Simulation summary

hydroxylated (-111) surface of monoclinic HfO2 (2.3 terminal OH/nm², 2.3 bridging OH/nm², 2.3 H2O/nm²), surface O atom (bonded to H and Hf, and to Hf of the adsorbate; accepting an H bond from O; 0.3 Å below the adsorbate-free surface's top heavy atom) beside intact adsorbed Hf(NMe2)4, coverage 0.76 × 10¹⁴ cm⁻²
functional: r2SCAN ΔSCF on r2SCAN+rVV10 geometries
remark: its lab check passed, but had no case like this; at best metastable, as a reacted form is lower; a bond of the surface opens
O 1s binding energy (referenced to the vacuum level of the adsorbate-free surface, calibrated to one measured line): 536.07 eV
O 1s BE shift from the substrate signal: 1.34 eV
initial-state contribution to the O 1s core-level shift relative to the substrate peak: 0.60 eV
O 1s final-state shift vs. the substrate line: 0.74 eV